{"compound": "orthorhombic TaTlB2O6", "space_group": "Pmn2_1", "method": "HSE06", "computed minimum vertical gap between the valence and conduction bands [eV]": 5.09}
{"compound": "tetragonal CuLiSe", "space_group": "P4/nmm", "method": "HSE06", "computed minimum vertical gap between the valence and conduction bands [eV]": 1.81}
{"compound": "NaAs2F7", "space_group": "Imm2", "method": "HSE06", "computed minimum vertical gap between the valence and conduction bands [eV]": 6.84}
{"compound": "orthorhombic Hf2UN4", "space_group": "Cmcm", "method": "r2SCAN", "computed minimum vertical gap between the valence and conduction bands [eV]": 0.34}
{"compound": "hexagonal CuKSe", "space_group": "P6_3/mmc", "method": "HSE06", "computed minimum vertical gap between the valence and conduction bands [eV]": 1.39}
{"compound": "hexagonal PbCaSr", "space_group": "P-62m", "method": "HSE06", "computed minimum vertical gap between the valence and conduction bands [eV]": 0.13}
{"compound": "cubic AlLiSi", "space_group": "F-43m", "method": "HSE06", "computed minimum vertical gap between the valence and conduction bands [eV]": 2.29}
{"compound": "Cs2Sn2Se2S3", "space_group": "R3", "method": "HSE06", "computed minimum vertical gap between the valence and conduction bands [eV]": 2.50}
{"compound": "monoclinic silver(I) sulfide (Ag2S)", "space_group": "P2_1/c", "measured": "band gap = 0.9 eV (α, bulk, approximate value)", "method": "PBEsol", "computed minimum vertical gap between the valence and conduction bands [eV]": 0.84}
{"compound": "trigonal caesium antimony bromide (Cs3Sb2Br9)", "space_group": "P-3m1", "measured": "band gap = 2.36 eV (trigonal)", "method": "HSE06", "computed minimum vertical gap between the valence and conduction bands [eV]": 2.38}
{"compound": "TbDyO2Cl2", "space_group": "Pmma", "method": "PBE", "remark": "4f levels left out", "computed minimum vertical gap between the valence and conduction bands [eV]": 5.14}
{"compound": "tetragonal HgTl2GeSe4", "space_group": "I-42m", "method": "HSE06", "computed minimum vertical gap between the valence and conduction bands [eV]": 1.17}